Measurements on unstrained HfSiO4 (hafnon, zircon type, I41/amd) find a = 6.58, c = 5.98 Å (X-ray diffraction). Measurements on unstrained HfSiO4 (tetragonal, I41/amd) find a density of 7 g/cm³ (298 K). DFT-PBE predicts that HfSiO4 [I41/amd] (+2.4% uniaxial strain along [100]) has a lattice constant c of 5.974 Å, a density of 6.658 g/cm³, a mean distance to the nearest neighbour of 1.725 Å, a shortest distance from O to its first shell of neighbours of 1.641 Å, a longest distance from O to its first shell of neighbours of 1.643 Å and a mean transverse strain of -0.376 %.